Relaxed structures from a DFT study of an adlayer of C2H5 on Al/Ru-terminated RuAl(110)

They can include metastable forms and reference structures, such as a clean host or a free molecule. Learned potentials proposed many of the starting structures, and made any amorphous part.

A slab (Al32C18H45Ru32), relaxed in rev-vdW-DF2 with the first 32 atoms held:
127
Lattice="10.3674 0 0 -3.4558 9.7744 0 0 0 25" pbc="T T F"
Ru 0.864 1.222 6
Al 3.456 1.222 6
Ru 6.048 1.222 6
Al 8.639 1.222 6
Al 0 3.665 6
Ru 2.592 3.665 6
Al 5.184 3.665 6
Ru 7.776 3.665 6
Ru -0.864 6.109 6
Al 1.728 6.109 6
Ru 4.32 6.109 6
Al 6.912 6.109 6
Al -1.728 8.553 6
Ru 0.864 8.553 6
Al 3.456 8.553 6
Ru 6.048 8.553 6
Al 0 0 8.116
Ru 2.592 0 8.116
Al 5.184 0 8.116
Ru 7.776 0 8.116
Ru -0.864 2.444 8.116
Al 1.728 2.444 8.116
Ru 4.32 2.444 8.116
Al 6.912 2.444 8.116
Al -1.728 4.887 8.116
Ru 0.864 4.887 8.116
Al 3.456 4.887 8.116
Ru 6.048 4.887 8.116
Ru -2.592 7.331 8.116
Al 0 7.331 8.116
Ru 2.592 7.331 8.116
Al 5.184 7.331 8.116
Ru 0.853 1.206 10.198
Al 3.435 1.223 10.224
Ru 6.021 1.252 10.223
Al 0.003 3.654 10.201
Ru 2.599 3.664 10.175
Al 5.195 3.668 10.238
Ru 7.784 3.664 10.195
Ru -0.834 6.122 10.224
Ru 4.327 6.096 10.187
Al 6.934 6.102 10.229
Al -1.747 8.532 10.245
Ru 6.043 8.563 10.216
Al 8.615 1.206 10.284
Al 1.735 6.137 10.259
Ru 0.809 8.555 10.264
Al 3.44 8.562 10.265
Al 5.22 7.279 12.141
Al 5.166 0.024 12.158
Al 10.252 0.042 12.211
Al 1.704 2.446 12.15
Al 6.992 2.42 12.222
Al -1.624 4.871 12.156
Al 3.427 4.922 12.166
Ru -0.852 2.514 12.429
Ru 0.965 4.796 12.395
Ru 6.078 4.803 12.431
Al 0.076 7.299 12.375
Ru 2.696 7.351 12.436
Ru 7.633 0.015 12.549
Ru -2.561 7.243 12.464
Ru 4.268 2.48 12.6
Ru 2.449 0.054 12.671
H 7.212 4.644 13.932
H 5.157 5.23 13.927
H 7.252 8.037 13.928
H 5.305 7.357 14.022
C 4.241 7.729 14.045
C 4.663 4.15 14.083
C 7.773 5.671 14.068
H 5.445 1.176 14.153
H 3.301 2.443 14.176
C 0.806 8.008 14.226
C -2.335 8.914 14.176
H 4.466 8.864 14.167
H 0.487 9.076 14.198
C 6.556 1.069 14.257
C 2.707 1.458 14.299
H 6.872 2.132 14.293
H 3.641 4.536 14.274
H -1.608 5.197 14.257
H 1.914 8.155 14.264
H -0.04 2.348 14.359
H 0.339 5.174 14.441
H 1.718 1.915 14.46
C 9.226 2.522 14.528
C 1.418 4.88 14.476
H 1.995 5.803 14.567
H 8.762 1.555 14.69
H -1.511 8.426 14.698
H 6.123 9.721 14.874
C -3.23 9.549 15.254
H 6.26 3.528 15.44
C 7.3 6.175 15.44
H 6.281 6.573 15.411
C 5.183 3.706 15.458
H 3.931 6.171 15.529
H -0.534 6.755 15.472
C 3.876 7.266 15.472
H 0.6 0.739 15.617
C 0.34 7.412 15.568
H 4.218 0.647 15.696
C 6.765 0.575 15.701
C 3.167 0.957 15.679
C 1.674 4.071 15.734
H 4.712 2.783 15.806
H 1.128 3.125 15.803
C 9.02 3.316 15.8
H -0.9 4.318 15.825
H -2.419 6.972 15.818
H 2.871 7.553 15.785
H 7.808 0.316 15.934
H 2.738 3.846 15.878
H 2.695 9.467 15.915
H 2.57 0.104 16.015
H 7.95 3.419 16.028
H 1.117 6.802 16.042
H 7.055 8.881 16.129
H 4.991 4.481 16.22
H 7.317 5.372 16.192
H 4.576 7.675 16.222
H 0.087 8.198 16.297
H 6.463 1.355 16.423
H 3.037 1.743 16.442
H 1.373 4.667 16.62
H -0.922 2.758 16.659

A slab (Al32C20H50Ru32), relaxed in rev-vdW-DF2 with the first 32 atoms held:
134
Lattice="10.3674 0 0 -3.4558 9.7744 0 0 0 25" pbc="T T F"
Ru 0.864 1.222 6
Al 3.456 1.222 6
Ru 6.048 1.222 6
Al 8.639 1.222 6
Al 0 3.665 6
Ru 2.592 3.665 6
Al 5.184 3.665 6
Ru 7.776 3.665 6
Ru -0.864 6.109 6
Al 1.728 6.109 6
Ru 4.32 6.109 6
Al 6.912 6.109 6
Al -1.728 8.553 6
Ru 0.864 8.553 6
Al 3.456 8.553 6
Ru 6.048 8.553 6
Al 0 0 8.116
Ru 2.592 0 8.116
Al 5.184 0 8.116
Ru 7.776 0 8.116
Ru -0.864 2.444 8.116
Al 1.728 2.444 8.116
Ru 4.32 2.444 8.116
Al 6.912 2.444 8.116
Al -1.728 4.887 8.116
Ru 0.864 4.887 8.116
Al 3.456 4.887 8.116
Ru 6.048 4.887 8.116
Ru -2.592 7.331 8.116
Al 0 7.331 8.116
Ru 2.592 7.331 8.116
Al 5.184 7.331 8.116
Al 8.589 1.15 10.198
Ru 0.862 1.228 10.217
Al 0.031 3.704 10.226
Ru 2.598 3.675 10.21
Ru -0.848 6.133 10.203
Al 1.724 6.089 10.227
Ru 4.313 6.121 10.184
Al 6.947 6.087 10.208
Ru 0.876 8.541 10.22
Ru 6.071 8.532 10.192
Al -1.709 8.566 10.24
Al 3.465 8.564 10.22
Al 3.431 1.219 10.256
Ru 6.015 1.229 10.288
Ru 7.799 3.607 10.265
Al 5.207 3.67 10.255
Ru 9.41 2.349 12.194
Al -1.629 4.905 12.192
Al 3.485 4.921 12.205
Al 5.154 7.337 12.155
Al 0.019 7.359 12.206
Al -3.424 9.706 12.181
Al 1.676 9.741 12.187
Al 1.631 2.511 12.258
Ru 4.197 2.608 12.407
Ru 6.184 5.071 12.366
Al 6.803 2.42 12.451
Ru -2.456 7.394 12.51
Ru 0.848 4.962 12.587
Ru 2.578 7.304 12.589
Ru 4.363 9.678 12.552
Ru 2.662 0.2 12.853
H 5.54 0.59 13.907
H 9.675 1.703 13.895
C 6.192 6.548 14.004
H 6.911 7.488 14.009
C 9.258 0.626 14.051
C 4.455 0.721 14.148
H 8.642 4.82 14.146
H 4.216 5.017 14.125
H 5.261 7.147 14.104
H 10.226 0.077 14.168
H 4.441 1.841 14.199
H 1.01 2.085 14.229
H 7.047 4.138 14.237
H 1.709 4.954 14.227
H -0.073 7.654 14.244
C -1.151 7.929 14.165
H 3.592 9.56 14.209
C 4.094 3.932 14.28
C -0.622 4.862 14.251
C 1.976 6.09 14.335
C 3.291 8.442 14.299
H -1.147 9.104 14.299
H 8.214 2.906 14.412
C 7.127 3.044 14.418
H 5.14 3.666 14.393
C 1.847 1.437 14.546
H -0.501 5.899 14.524
H 3.033 5.938 14.541
H 2.242 8.603 14.551
H 2.662 2.131 14.677
H -0.29 2.942 15.247
C 6.327 5.963 15.417
C 8.766 0.74 15.521
C -0.328 4.006 15.473
C 4.422 0.277 15.632
H 7.685 0.716 15.622
H 2.334 3.793 15.65
H 5.483 5.303 15.621
H 7.24 5.381 15.567
C -1.671 7.681 15.601
C 3.97 7.95 15.587
H 5.037 8.148 15.598
C 3.427 3.779 15.658
C 1.419 6.531 15.704
C 6.609 2.789 15.842
H -1.724 6.613 15.822
H 3.848 6.88 15.775
H -2.665 8.11 15.751
H 0.404 9.13 15.791
H 0.632 4.258 15.935
H 0.35 6.397 15.856
H 1.632 7.577 15.924
H 5.434 0.099 16.017
H 0.616 0.258 15.97
C 1.446 0.961 15.95
H 9.107 1.666 15.991
H 6.208 1.788 16.005
H 5.82 3.482 16.144
H 5.717 9.71 16.14
H 3.729 2.857 16.171
H 6.303 6.741 16.194
H 3.991 1.047 16.277
H -1.097 4.159 16.255
H 3.747 4.608 16.319
H -1.012 8.127 16.362
H 2.254 0.492 16.511
H 1.128 1.838 16.544
H 1.909 5.95 16.504
H 3.553 8.469 16.469
H 7.419 2.929 16.58

A slab (Al32C20H50Ru32), relaxed in rev-vdW-DF2 with the first 32 atoms held:
134
Lattice="10.3674 0 0 -3.4558 9.7744 0 0 0 25" pbc="T T F"
Ru 0.864 1.222 6
Al 3.456 1.222 6
Ru 6.048 1.222 6
Al 8.639 1.222 6
Al 0 3.665 6
Ru 2.592 3.665 6
Al 5.184 3.665 6
Ru 7.776 3.665 6
Ru -0.864 6.109 6
Al 1.728 6.109 6
Ru 4.32 6.109 6
Al 6.912 6.109 6
Al -1.728 8.553 6
Ru 0.864 8.553 6
Al 3.456 8.553 6
Ru 6.048 8.553 6
Al 0 0 8.116
Ru 2.592 0 8.116
Al 5.184 0 8.116
Ru 7.776 0 8.116
Ru -0.864 2.444 8.116
Al 1.728 2.444 8.116
Ru 4.32 2.444 8.116
Al 6.912 2.444 8.116
Al -1.728 4.887 8.116
Ru 0.864 4.887 8.116
Al 3.456 4.887 8.116
Ru 6.048 4.887 8.116
Ru -2.592 7.331 8.116
Al 0 7.331 8.116
Ru 2.592 7.331 8.116
Al 5.184 7.331 8.116
Ru 0.85 1.228 10.249
Al 3.44 1.214 10.241
Ru 6.028 1.208 10.248
Al 0.028 3.706 10.198
Ru 2.61 3.678 10.162
Al 5.219 3.67 10.231
Ru 7.785 3.652 10.203
Ru -0.871 6.141 10.209
Al 1.704 6.103 10.211
Ru 4.311 6.114 10.212
Al 6.916 6.087 10.237
Ru 0.86 8.53 10.233
Ru 6.061 8.523 10.231
Al 3.471 8.567 10.241
Al 8.619 1.171 10.254
Al -1.731 8.579 10.251
Al 3.385 4.912 12.107
Al 7.019 2.363 12.228
Al 1.778 2.533 12.194
Al -1.701 4.921 12.168
Al -0.011 7.329 12.224
Al 5.166 7.267 12.184
Al 1.64 9.762 12.17
Ru -0.772 2.521 12.254
Al 6.827 9.768 12.258
Ru 4.314 2.635 12.379
Ru -2.53 7.349 12.535
Ru 0.822 4.911 12.629
Ru 4.292 9.634 12.597
Ru 6.232 4.795 12.741
Ru 2.538 7.298 12.669
Ru 2.6 0.183 12.823
H 5.35 0.881 13.834
H 3.67 5.156 13.895
H -1.073 3.12 13.984
C 4.132 4.154 13.982
H 6.856 7.39 13.976
C 4.27 0.902 14.14
H 0.482 1.608 14.13
H 4.021 1.998 14.113
C -0.497 4.098 14.199
H 5.206 4.492 14.181
H 1.715 4.95 14.233
C 6.725 6.205 14.228
H -0.123 7.506 14.222
C -1.16 7.891 14.172
H 3.303 9.616 14.235
H 7.67 2.674 14.256
H -0.974 9.045 14.296
C 5.644 9.591 14.348
H 6.751 9.583 14.338
C 1.527 1.378 14.413
H 2.001 2.374 14.379
H -1.353 4.782 14.366
C 1.835 6.104 14.375
C 2.906 8.547 14.426
H 1.84 8.755 14.509
H 5.986 2.684 14.621
C 6.858 3.343 14.564
H 5.426 8.567 14.643
H 7.641 5.861 14.692
H 2.873 6.071 14.722
H 4.742 6.72 14.93
H 9.076 1.767 15.278
C 5.707 6.414 15.34
C 3.765 3.801 15.44
C 8.675 0.771 15.453
H 7.589 0.893 15.531
H 2.811 3.274 15.521
C 0.05 3.801 15.627
H 0.022 6.141 15.589
C 1.052 6.473 15.635
C -1.676 7.706 15.62
C 4.431 0.676 15.665
H 1.116 3.997 15.755
H 1.046 7.546 15.841
H -2.639 8.202 15.772
C 1.499 0.948 15.893
H -0.101 2.76 15.909
H 4.524 3.167 15.907
H 5.557 5.496 15.909
H -1.795 6.651 15.895
C 3.361 8.228 15.871
H 5.472 0.885 15.96
C 7.178 3.764 16.008
H 0.755 9.423 15.982
H 3.678 4.708 16.059
H 7.76 4.69 16.114
H 6.034 7.173 16.07
H 4.393 8.491 16.089
H 2.238 0.203 16.164
H 0.53 0.531 16.177
H 3.253 7.179 16.16
H 3.802 1.339 16.259
H 9.025 0.439 16.449
H -0.481 4.393 16.383
H -0.967 8.12 16.352
H 7.769 2.976 16.502
H 1.499 5.995 16.524
H 1.673 1.81 16.56
H 6.273 3.889 16.618
H 2.75 8.807 16.582

A slab (Al32C20H50Ru32), relaxed in rev-vdW-DF2 with the first 32 atoms held:
134
Lattice="10.3674 0 0 -3.4558 9.7744 0 0 0 25" pbc="T T F"
Ru 0.864 1.222 6
Al 3.456 1.222 6
Ru 6.048 1.222 6
Al 8.639 1.222 6
Al 0 3.665 6
Ru 2.592 3.665 6
Al 5.184 3.665 6
Ru 7.776 3.665 6
Ru -0.864 6.109 6
Al 1.728 6.109 6
Ru 4.32 6.109 6
Al 6.912 6.109 6
Al -1.728 8.553 6
Ru 0.864 8.553 6
Al 3.456 8.553 6
Ru 6.048 8.553 6
Al 0 0 8.116
Ru 2.592 0 8.116
Al 5.184 0 8.116
Ru 7.776 0 8.116
Ru -0.864 2.444 8.116
Al 1.728 2.444 8.116
Ru 4.32 2.444 8.116
Al 6.912 2.444 8.116
Al -1.728 4.887 8.116
Ru 0.864 4.887 8.116
Al 3.456 4.887 8.116
Ru 6.048 4.887 8.116
Ru -2.592 7.331 8.116
Al 0 7.331 8.116
Ru 2.592 7.331 8.116
Al 5.184 7.331 8.116
Ru 0.855 1.224 10.239
Al 3.454 1.196 10.25
Ru 7.775 3.617 10.224
Al 0.038 3.696 10.184
Ru 2.62 3.663 10.179
Al 5.219 3.664 10.242
Ru -0.852 6.131 10.179
Al 1.722 6.08 10.208
Ru 4.3 6.118 10.181
Al 6.92 6.095 10.209
Ru 0.877 8.528 10.232
Ru 6.054 8.537 10.214
Al -1.718 8.572 10.25
Al 3.46 8.567 10.232
Ru 6.048 1.224 10.328
Al 8.605 1.169 10.264
Al -1.72 4.968 12.12
Ru -0.803 2.519 12.212
Al 1.773 2.478 12.218
Al 3.482 4.885 12.184
Al 0.006 7.304 12.2
Al 5.132 7.323 12.162
Al 1.666 9.729 12.215
Al 6.877 9.758 12.22
Ru 4.275 2.597 12.381
Ru 6.147 5.043 12.39
Al 6.928 2.427 12.526
Ru 0.854 4.87 12.542
Ru -2.482 7.373 12.486
Ru 2.546 7.238 12.566
Ru 4.33 9.623 12.699
Ru 2.636 0.132 12.842
H 9.019 3.338 13.748
H 5.494 0.604 13.959
C -0.601 4.185 14.03
C 6.163 6.531 14
H 6.949 7.4 14.028
H 1.706 4.767 14.111
H 4.211 4.981 14.117
H 5.272 7.191 14.114
C -1.146 7.808 14.13
C 4.4 0.664 14.199
H 0.847 1.895 14.169
C 4.128 3.888 14.248
H -1.34 5.013 14.166
C 1.873 5.939 14.23
H -0.08 7.49 14.184
H 9.736 1.046 14.278
H 4.308 1.77 14.258
C 3.158 8.312 14.337
H -1.099 8.976 14.286
H 3.499 9.427 14.326
H 5.186 3.641 14.37
C 9.102 0.178 14.496
C 1.751 1.348 14.491
H 2.929 5.828 14.47
H 2.1 8.488 14.541
H 2.498 2.127 14.586
H 7.463 3.869 14.564
H 6.347 9.106 14.556
H 8.015 2.228 14.673
C 7.111 2.837 14.655
C 6.272 5.908 15.395
H -0.323 2.639 15.548
C -0.281 3.727 15.474
H 7.144 5.263 15.517
H 2.347 3.737 15.572
C 3.437 3.688 15.606
H 5.391 5.303 15.603
H 0.156 6.055 15.59
C 1.208 6.318 15.556
C -1.649 7.502 15.555
C 3.77 7.73 15.621
C 4.375 0.172 15.667
H -1.768 6.425 15.7
H 3.693 6.643 15.703
H 4.823 7.969 15.732
H 0.699 4.025 15.846
H 1.292 7.381 15.788
H -2.606 7.99 15.758
H 0.38 9.007 15.801
C 8.566 0.441 15.939
C 1.437 0.848 15.909
H 5.391 0.003 16.047
H 0.473 0.348 15.978
C 6.466 2.72 16.034
H 7.482 0.379 16.052
H 3.698 2.735 16.078
H 5.96 1.772 16.219
H -1.029 4.123 16.182
H 6.314 6.672 16.188
H 2.168 0.159 16.323
H 3.919 0.907 16.337
H 8.85 1.435 16.299
H 5.752 3.514 16.258
H 3.759 4.476 16.314
H -0.945 7.843 16.33
H 1.695 5.793 16.396
H 3.266 8.14 16.513
H 1.403 1.711 16.6
H 5.545 9.505 16.66
H 7.252 2.807 16.81

A slab (Al32C20H50Ru32), relaxed in rev-vdW-DF2 with the first 32 atoms held:
134
Lattice="10.3674 0 0 -3.4558 9.7744 0 0 0 25" pbc="T T F"
Ru 0.864 1.222 6
Al 3.456 1.222 6
Ru 6.048 1.222 6
Al 8.639 1.222 6
Al 0 3.665 6
Ru 2.592 3.665 6
Al 5.184 3.665 6
Ru 7.776 3.665 6
Ru -0.864 6.109 6
Al 1.728 6.109 6
Ru 4.32 6.109 6
Al 6.912 6.109 6
Al -1.728 8.553 6
Ru 0.864 8.553 6
Al 3.456 8.553 6
Ru 6.048 8.553 6
Al 0 0 8.116
Ru 2.592 0 8.116
Al 5.184 0 8.116
Ru 7.776 0 8.116
Ru -0.864 2.444 8.116
Al 1.728 2.444 8.116
Ru 4.32 2.444 8.116
Al 6.912 2.444 8.116
Al -1.728 4.887 8.116
Ru 0.864 4.887 8.116
Al 3.456 4.887 8.116
Ru 6.048 4.887 8.116
Ru -2.592 7.331 8.116
Al 0 7.331 8.116
Ru 2.592 7.331 8.116
Al 5.184 7.331 8.116
Ru 0.851 1.238 10.188
Al 8.603 1.178 10.196
Al 5.208 3.644 10.238
Ru 7.797 3.622 10.25
Al 0.024 3.691 10.232
Ru 2.603 3.676 10.203
Ru -0.842 6.123 10.19
Al 1.732 6.101 10.232
Ru 4.317 6.118 10.196
Al 6.954 6.094 10.201
Ru 6.042 8.533 10.177
Al -1.719 8.574 10.226
Al 3.448 8.557 10.227
Al 3.427 1.21 10.282
Ru 6.037 1.193 10.331
Ru 0.88 8.566 10.253
Ru 9.423 2.331 12.234
Al 1.634 2.514 12.229
Al -1.607 4.889 12.183
Al 3.489 4.877 12.202
Al 0.024 7.338 12.178
Al 5.163 7.329 12.168
Al 6.914 9.685 12.152
Al 5.067 0.019 12.363
Al 6.857 2.463 12.416
Ru 4.268 2.568 12.387
Ru 6.195 5.077 12.352
Ru -2.461 7.35 12.461
Ru 2.401 0.133 12.57
Ru 0.87 4.948 12.569
Ru 2.582 7.314 12.6
Ru 4.438 9.647 12.61
H -0.556 1.601 13.956
C 6.324 6.499 14.016
H 6.991 7.471 14.005
C -1.011 8.051 14.039
C 9.317 0.576 14.146
H 4.342 5.017 14.114
H 5.37 7.043 14.136
H 0.009 7.592 14.134
H -0.647 9.173 14.129
C 5.123 0.844 14.246
H 4.593 1.825 14.23
H 1.274 2.303 14.181
C 4.214 3.926 14.227
H 7.165 4.109 14.196
H -1.67 4.813 14.15
C -0.571 4.886 14.25
H 1.75 4.887 14.184
H 2.494 8.232 14.216
C 3.645 8.392 14.237
H 6.775 9.721 14.216
H 6.147 1.203 14.345
H 5.26 3.65 14.336
C 2.042 6.022 14.299
C 1.965 1.445 14.359
H 2.929 1.932 14.429
H 8.367 2.908 14.42
C 7.278 3.03 14.425
H 3.555 9.499 14.36
H 3.089 5.837 14.524
H -0.478 5.922 14.537
H -0.228 2.954 15.231
C 6.521 5.921 15.427
H 2.437 3.712 15.539
C -0.24 4.021 15.459
C -1.581 7.845 15.454
H 0.531 9.206 15.536
C 4.76 0.2 15.586
C 8.843 0.707 15.619
C 3.529 3.704 15.582
H 7.447 5.355 15.553
C 4.166 7.852 15.573
H -2.56 8.316 15.579
H 5.694 5.25 15.669
C 1.503 6.507 15.662
H -1.692 6.782 15.665
H 4.071 6.766 15.678
H 5.215 8.096 15.732
H 7.775 0.56 15.763
C 1.62 1.034 15.8
H 0.426 6.452 15.816
H 0.74 0.409 15.916
C 6.778 2.848 15.871
H 0.739 4.256 15.885
H 1.782 7.54 15.861
H 9.084 1.688 16.039
H 3.817 2.749 16.04
H 2.19 9.5 16.027
H 5.846 3.38 16.069
H 6.59 1.817 16.175
H 6.517 6.709 16.195
H -0.922 8.254 16.235
H 2.447 0.519 16.29
H 4.436 0.944 16.331
H -0.974 4.184 16.272
H 3.827 4.494 16.298
H 5.893 9.752 16.263
H 1.43 1.945 16.394
H 3.624 8.291 16.428
H 1.957 5.905 16.468
H 7.515 3.256 16.587
